DFT results

At the r2SCAN on HSE06 geometries level, Mn on Si's site in β-Si3N4 [P63/m] (charge -2, spin 5/2, about Cs symmetry, nucleus: Si with 4 N at 1.65 to 1.76 Å, 3.13 Å from the atom with the most spin, mean of 2 alike) shows a net spin on the atom (in its Voronoi cell) of 0.016 electrons.
According to DD-PBE0 on HSE06 geometries, the O(i)-O(i) complex in monoclinic hafnium(IV) oxide [P21/c, no. 14] (charge +1, spin 1/2, about C1 symmetry, nucleus: Hf with 8 O at 2.04 to 2.82 Å, 2.82 Å from the atom with the most spin) has a net spin on the atom (in its Voronoi cell) of -0.001 electrons.
According to HSE06, the Au(Si)-N(Si) complex in diamond cubic elemental silicon (charge +1, spin 1/2, about C1 symmetry, nucleus: Si with 4 Si at 2.35 to 2.36 Å, 3.76 Å from the atom with the most spin) has a net spin on the atom (in its Voronoi cell) of 0.034 electrons, a net s spin on the atom (in its PAW sphere) of 0.002 electrons, a net p spin on the atom (in its PAW sphere) of 0.014 electrons and a net d spin on the atom (in its PAW sphere) of 0.001 electrons.
At the HSE06 level, C on Si's site next to Sn on Si's site in α-quartz SiO2 [P3221] (charge +1, spin 1/2, about C1 symmetry, nucleus: Si with 4 O at 1.61 to 1.62 Å, 4.22 Å from the atom with the most spin) shows a net spin on the atom (in its Voronoi cell) of 0.000 electrons.